First-principles data

the gas-phase ion-pair formation e⁻ + ZnMe(hmds) → Zn(hmds)⁺ + CH3⁻ + e⁻, hmds: bis(trimethylsilyl)amido by r²SCAN-D4//ωB97X-D3(BJ) (remark: not checked against measurements) -> thermochemical onset at 0 K 10.49 eV
amorphous In-Ga-Zn oxide (In:Ga:Zn = 3:2:1), O atom (bonded to 2 Ga and 1 Zn; 2.47 Å from the defect) at interstitial H (charge -1; as H on metal; nearest metals Ga at 1.8 Å, In at 2.0 Å, Zn at 2.4 Å, In at 2.5 Å and Ga at 2.8 Å) by DFT-r2SCAN (remark: such values missed their lab check; a learned potential made the glass; usually not the lowest form at this charge; includes a lasting rearrangement of the glass; the sign means little, as η is near 1) -> C_Q(¹⁷O) -3.70 MHz, electric field gradient asymmetry parameter 0.94
bimolecular oxidative-addition reaction between Co(CO)3(g) and HCl(g) producing CoHCl(CO)3(g) by ωB97X-D3(BJ) -> atomic charge of Co in the first reactant from Hirshfeld population analysis 0.06 e, Cl–H interatomic distance for the bond undergoing reaction in the second reactant 1.28 Å, Cl–H Mayer bond order in the second reactant (reacting bond) 0.99, Cl Hirshfeld charge (reactant 2) -0.13 e
hydrogenated amorphous silicon, with 10% H (modelled as H12Si108), reaction Si-Si + HF → Si-F + H-Si of one molecule with one Si-Si bond, at one 2.49 Å bond picked for a low transition state, with the attacked Si bonded to 4 Si, and the leaving Si to 4 Si at angles of 82°, 111° and 132° to the bond by rev-vdW-DF2 on r²SCAN+rVV10 geometries (remark: barely checked against measurements; a learned potential made the glass; other bonds change too; some cells of the glass have a lower form; probably about 0.2 eV too low, to judge by coupled cluster on molecules; the highest of 2 saddles) -> E_TS (vs. free gas + empty glass) 0.51 eV
amorphous SiOCN containing 11 atomic percent hydrogen (modeled as Si40O40N18C10H14), reaction Si-C + NH3 → Si-NH2 + H-C of one molecule with one Si-C bond, 3 typical bonds, averaged by r²SCAN+rVV10 (remark: barely checked against measurements; the glass is a bond-switching model; probably about 0.2 eV too low, to judge by coupled cluster on molecules; at some sites it includes the molecule's move from another atom, where it may react more easily) -> activation energy E_a from the lowest-energy pre-reaction state at the bond 2.61 eV
bixbyite In2O3 (Ia-3), H_i-Ga_In associate, charge +1, on the In site with 6 O at 2.13 to 2.23 Å, atom: O with 1 H at 0.99 Å, 3 In at 2.19 to 2.24 Å and 1 O at 2.57 Å, 1.0 Å from the defect by r²SCAN ΔSCF (remark: such values missed their lab check) -> binding-energy shift of the O 1s photoemission peak from its position in the defect-free material 2.16 eV, initial-state term of ΔE_B(O 1s) (defective minus perfect crystal) 1.42 eV, final-state contribution to the O 1s core-level shift relative to the perfect crystal 0.74 eV
gaseous S(OH)(OEt), name: ethoxo(hydroxo)sulfur by binary-encounter-Bethe (BEB) theory on Hartree-Fock orbitals with an ωB97M-V threshold (remark: not checked against measurements) -> peak electron-impact TICS 11.6 Å², electron impact energy at maximum σ_ion 82 eV
gaseous Ru(CO)3(tBu-dad)⁻, doublet, anion of: tricarbonyl(1,4-di-tert-butyl-1,4-diazabutadiene)ruthenium by ωB97X-D3(BJ) -> minimum center–ligand bond length r(Ru–C) 1.848 Å, longest center-to-ligand Ru–C distance 1.885 Å, minimum center–ligand bond length r(Ru–N) 2.156 Å, longest center-to-ligand Ru–N distance 2.215 Å, smallest C–Ru–C bond angle 90 °, maximum bond angle θ(C-Ru-C) 123 °
the reaction HMe-amd* → Me-amd* + H* on Al/Sc-terminated Al3Sc(111), HMe-amd: N,N'-dimethylacetamidine, Me-amd: N,N'-dimethylacetamidinate by RPBE//rev-vdW-DF2 -> forward activation barrier from the adsorbed reactant 0.44 eV, transition-state energy relative to the gas-phase reactant 0.21 eV
amorphous InGaZnO4, O atom (bonded to 2 Ga and 1 Zn; 2.74 Å from the defect) at interstitial H (charge -1; as a hydroxyl; nearest metals Ga at 2.2 Å, Ga at 2.5 Å, Ga at 2.7 Å, Zn at 2.8 Å and In at 3.0 Å) by LAK on r²SCAN geometries (remark: such values missed their lab check; a learned potential made the glass; metals trap two of the electrons, and in HSE06 such forms are almost never as stable as charge +1; includes a lasting rearrangement of the glass) -> C_Q(¹⁷O) 4.78 MHz
reaction Ru(cymene)(tmm)(g) + 2 (CH3)3CNH2(g) → Ru(s) + 10 C2H4(g) + 2 HCN(g), cymene: p-cymene, tmm: trimethylenemethane by ωB97M(2) with measured sublimation enthalpies (remark: the same calculation in ωB97M-V missed its lab check) -> enthalpy change of the reaction at 298 K 9.91 eV
HfO2:Ba (Pca2₁, 3.12% cation-site substitution, 1.56% of O sites vacant for charge balance), film orientation (111), biaxial strain +3%, one Hf31BaO63 SQS, switching path: uniform, via Pbcm, oxygen through the cation planes by r²SCAN+rVV10 -> transition-state volume per cation 34.04 Å³, theoretical energy gap (at the transition state) 4.04 eV
monoclinic ZrO2 (P21/c), Ge_Zr-F_O associate, charge -1, on the O site with 3 Zr at 2.05 to 2.16 Å, atom: Ge with 4 O at 1.93 to 2.39 Å and 1 F at 2.38 Å, part of the defect by r²SCAN ΔSCF (remark: such values missed their lab check) -> Ge 2p core-level binding energy shift relative to substitutional Ge on the Zr site in charge state 0 -1.72 eV, initial-state Ge 2p binding-energy shift with respect to the Ge_Zr defect with charge 0 -1.77 eV, final-state contribution to the Ge 2p core-level shift relative to Ge on the Zr site in charge state 0 0.05 eV
amorphous In-Ga-Zn oxide (In:Ga:Zn = 2:1:3), O atom (bonded to 2 In and 2 Ga; 3.50 Å from the defect) at an O vacancy (charge 0; the missing O was bonded to 2 In, 1 Ga and 1 Zn; nearest metals In at 1.9 Å, In at 2.2 Å, Ga at 2.4 Å, Zn at 3.0 Å and Zn at 3.4 Å) by HSE06 on r²SCAN geometries (remark: such values missed their lab check; a learned potential made the glass; includes a lasting rearrangement of the glass; the sign means little, as η is near 1) -> C_Q(¹⁷O) -1.57 MHz
pseudomorphic V overlayer on Zn(0001) by r²SCAN+rVV10 (remark: this method missed its lab check on wetting) -> ΔE_f (ML 1) per atom vs. unstrained bulk metal, negative for wetting 1.15 eV, energy per atom to add ML 2, referenced to strain-free bulk metal 0.02 eV, energy per atom to add ML 3, referenced to strain-free bulk metal 0.12 eV, change in surface energy on adding the first monolayer, relative to the bulk metal 3.16 J/m², per-atom atomization energy of the first adsorbed monolayer, to free atoms and the bare substrate 3.76 eV, ΔE_bury per atom (first ML beneath one substrate layer) -0.61 eV
gas-phase reaction Si(CH3)3(NHSi(CH3)3) + SiH(OSiH3)3 → Si(CH3)3(Si(OSiH3)3) + Si(CH3)3(NH2), second reactant: a molecular model of a hydride; surface modeled: silica by transition-state theory with Eckart tunneling on ωB97M-V//ωB97X-D3(BJ) (remark: not checked against measurements) -> log10 of the per-collision reaction probability at 100 °C in the high-pressure limit -37.7, log10 of the per-collision reaction probability at 200 °C in the high-pressure limit -31.3, log10 of the per-collision reaction probability at 300 °C in the high-pressure limit -27.1, log10 of the per-collision reaction probability at 400 °C in the high-pressure limit -24.2
gas-phase ligand exchange TiCpCl3 + BH3 → TiHCpCl2 + BH2Cl by collision-limit rate theory on r²SCAN-D4//ωB97X-D3(BJ) (remark: not checked against measurements; no saddle was found, and the real rate may be far lower) -> upper bound on log10 k_HPL at 100 °C (k in cm³/molecule/s) -17.6, upper bound on log10 k_HPL at 200 °C (k in cm³/molecule/s) -15.8, upper bound on log10 k_HPL at 300 °C (k in cm³/molecule/s) -14.6, upper bound on log10 k_HPL at 400 °C (k in cm³/molecule/s) -13.8
unpassivated Si(100) surface, p(2×2) reconstruction with buckled dimers, etch step (*Si)2(*SiI)SiI → the surface without it + SiI2(g) (SiI2 leaving, with its neighbour's I; once the site has reacted with 1 I2), periodic surface cell, 1.18 nm² in area by HSE06-D3(BJ)//r²SCAN+rVV10 (remark: r2SCAN+rVV10 missed its lab check on barriers; for the first to leave a perfect terrace; it's only for a move to another site; the saddle may be that of another motion) -> energy barrier 3.49 eV, activation energy of the reverse reaction, measured from an intermediate 0.64 eV, E_a,overall (largest rise from any state to a later one, incl. desorption) 6.25 eV
formation of CHOH* and H* from adsorbed CH2OH on (010)-oriented ScSi with Sc/Si surface termination (Miller indices for c < a < b) by RPBE//rev-vdW-DF2 (remark: not checked against measurements) -> ΔE_r (each adsorbed species calculated separately) 0.82 eV
free-standing rutile (P42/mnm) TiO2(001) slab with 10 cation layers, (2×2) surface cell of 84 Å², 4 HCl adsorbed per side by PBEsol on r²SCAN+rVV10 geometries (remark: not checked against measurements) -> surface energy (mean of both faces, relative to the crystal and free HCl at 0 K) 0.14 J/m², ΔE per adsorbed HCl with respect to the clean film (negative when adsorption is favored) -1.539 eV
gallium zinc oxide (amorphous, 1 Ga per 1 Zn), O atom (bonded to 2 Ga and 1 Zn; 3.27 Å from the defect) at an O vacancy (charge 0; the missing O was bonded to 2 Ga and 2 Zn; nearest metals Zn at 1.7 Å, Ga at 1.8 Å, Ga at 1.8 Å, Zn at 2.6 Å and Zn at 3.1 Å) by HSE06 on r²SCAN geometries (remark: such values missed their lab check; a learned potential made the glass; the sign means little, as η is near 1) -> C_Q(¹⁷O) -4.76 MHz
bimolecular oxidative-addition reaction between Ru(CO)4(g) and CH4(g) producing RuH(CH3)(CO)4(g) by CCSD(T)//ωB97X-D3(BJ) (remark: the same calculation in ωB97M-V missed its lab check on transition metals' reaction enthalpies) -> H(products) − H(reactants) at 298 K -31.1 kJ mol⁻¹
gas-phase reaction Ga(NMe2) → Ga + NMe2 by a collision-limit estimate on ωB97M(2)//PBE0-D3(BJ) (remark: not checked against measurements) -> maximum possible log10 k∞ at 200 °C, k∞ in s⁻¹ -17.5, maximum possible log10 k∞ at 300 °C, k∞ in s⁻¹ -11.6, maximum possible log10 k∞ at 400 °C, k∞ in s⁻¹ -7.4
unsupported (-201) thin film of β-phase (C2/m) Ga2O3 with a thickness of 4 cation layers, indexing cell: 12.2 × 3.0 × 5.8 Å, adsorbates: none by r²SCAN on r²SCAN+rVV10 geometries (remark: not checked against measurements; the film left that phase as it relaxed, and what it became depends on the search) -> surface excess energy per unit area relative to the parent crystal, averaged over both sides 1.100 J/m², energy relative to the bulk β (C2/m) phase 385.0 meV per cation, vacuum-level difference ΔE_vac between the two sides (absolute value) 0.00 eV
the reactant complex of the gas-phase protolysis Cu(Me-amd) + HCOOH → Cu(HCOO) + HMe-amd, singlet; HMe-amd: N,N'-dimethylacetamidine, Me-amd: N,N'-dimethylacetamidinate by r²SCAN-D4//ωB97X-D3(BJ) (remark: not checked against measurements) -> relative enthalpy at 298 K (vs. separated reactants) -108.3 kJ mol⁻¹
a-In–Ga–Zn–O with cation ratio In:Ga:Zn = 2:1:2, O atom (neighbours Ga at 1.85 Å (which has 4 O), Zn at 2.02 Å (4 O), In at 2.23 Å (4 O), In at 2.34 Å (6 O); 2.58 Å from the defect) at an O vacancy (charge +1; the missing O was bonded to 1 In, 1 Ga and 1 Zn; nearest metals In at 2.1 Å, Zn at 2.2 Å, Ga at 2.5 Å, Zn at 3.4 Å and Zn at 3.5 Å) by HSE06 on r²SCAN geometries (remark: a learned potential made the glass; it may ionize in a larger cell; this form is never the stable one in HSE06) -> s-orbital spin population in the atom's PAW sphere 0.006 electrons, p-electron spin moment of the atom within its PAW sphere 0.051 electrons
N on O's site with added H near the interface of amorphous SiO2 on amorphous InGaZnO4 (model 2), 1.8 Å into the amorphous SiO2 from interface 1 by DFT-r2SCAN (remark: one site in one model; a metastable level in HSE06; the passivant doesn't stay bonded at the defect; the same calculation in HSE06 missed its lab check) -> +2/+1 CTL referenced to the VBM of amorphous InGaZnO4 0.06 eV
SiH4 adsorbed on Ni/Si-terminated NiSi(111) precovered with 0.6 iPr-dad per nm², 1.54 nm² cell, iPr-dad: 1,4-diisopropyl-1,4-diazabutadiene by rev-vdW-DF2 (remark: this method missed its lab check on clean surfaces) -> energy of adsorption (negative = exothermic) -0.29 eV
rutile SnO2, Si_Sn by r²SCAN with HSE06 band edges + a polaron self-interaction correction (remark: the host's gap may be too narrow) -> donor level (+/0) above E_v 0.73 eV, donor level (+/0) below E_c 2.13 eV
protolytic elimination of HCl from ZnCl2 + HCOOH to form Zn(HCOO)Cl in the gas phase by ωB97X-D3(BJ) -> entropy change from separated reactants to the transition state on the singlet potential energy surface at 298 K and 1 bar -141.1 J/(mol K), zero-point energy correction to the activation enthalpy from separated reactants (singlet pathway) -7.2 kJ mol⁻¹
hydroxylated monoclinic HfO2(-111), with 2.3 terminal OH, 2.3 bridging OH and 2.3 H2O per nm², etch step *Hf + *OH + HF(g) + H2O(g) → *Hf-F + H2O(g) + H2O(g) (HF turning OH into H2O, with H2O as the proton's relay), 1.31 nm² cell by ωB97M-V//r²SCAN+rVV10 (remark: not checked against measurements; a better way to the gas may need less) -> desorption energy of the two gaseous products together 1.85 eV
Cu2O (Pn-3m), interstitial H, in its lowest form at each charge by DFT-HSE06 (remark: the supercell may bias an open shell's anisotropy; not checked against measurements) -> minimum dE_f/dε over defect orientations for biaxial tensile strain in the (001) plane, charge state 0 -22 meV/%, upper bound over defect orientations of the formation energy change per unit tensile biaxial strain in the (001) plane, defect charge 0 28 meV/%, strain derivative of the defect formation energy for uniaxial stress along [110] (tensile strain positive), charge state 0, minimum over defect orientations -7 meV/%, dE_f/dε for uniaxial stress ∥ [110] (ε > 0 in tension, q = 0, max. over orientations) 9 meV/%